Calculated properties

- pyrite-type PbO2 [Pa-3], Ge substituting for Pb, 1 in 16: r2SCAN+rVV10 substitution energy -1.65 eV
- ordered Mg0.5Cd0.5S0.5Se0.5(010) slab [Pmc2_1, No. 26], 7.2 Å film: hybrid DFT (HSE06) γ_surf 0.33 J m-2
- MoNb2Zn(110) slab [P4/mmm, No. 123], 9.2 Å film: PET-OMat-S (machine-learned potential) γ_surf 2.02 J m-2
- Ge6Ir7Y4 [Im-3m, No. 229], Ge_Ir⁰ (4-fold site), 34-atom cell: DFT (PBEsol) density of states within about 0.4 eV of the Fermi energy 0.281 states/eV per atom
- CoSc [Pm-3m, No. 221]: DFT (PBEsol) maximum atom-resolved spin moment 0.000 Bohr magnetons
- SrPuO4 [R-3m], N substituting for O (4-fold site), 1 in 16: PBEsol+U net spin magnetisation per cell 7.001 Bohr magnetons, maximum atom-resolved spin moment 2.644 Bohr magnetons
- MnMoNi14 [P4/mmm, No. 123], Mn_Ni⁰ (site 2 of 5), 32-atom cell: DFT (r2SCAN) density of states within about 0.4 eV of the Fermi energy 0.933 states/eV per atom, spin polarisation near the Fermi level -44.56 %, net spin magnetisation per cell 26.11 Bohr magnetons, maximum atom-resolved spin moment 3.762 Bohr magnetons
- Al3V2(001) slab [P4_132, No. 213], 10.0 Å film: DFT-LDA (remark: doubtful: it includes the strain energy of another functional's geometry) γ_surf 1.98 J m-2
- Ba2BiO6Ta [R-3, No. 148], W_Ta, 1 in 4: DFT (r2SCAN) lattice parameter along the a axis 6.104 Å, c-axis length 14.65 Å, average distance from the impurity site to the 6 nearest atoms 1.987 Å, per-atom volume change ΔV/V0 -0.342 %
- CsPbBr3 [Cmcm]: PBEsol+D3 calculated largest energy gap near the Fermi level 2.749 eV, calculated E_LUMO − E_HOMO 2.749 eV
- CuGeTb [P6_3mc, No. 186]: DFT (PBEsol) volume 18.4 A^3/atom
- S8Ti3V [Immm, No. 71]: DFT (r2SCAN) (remark: doubtful: the cell and its end members may not have kept one structure) ΔE_mix vs. P42/mnm TiS2 and P42/mnm VS2 3.084 meV/atom